DFT results

When GeSi2 [Imm2, No. 44] is calculated with HSE06@PBE, the calculated energy band gap is 1.12 eV.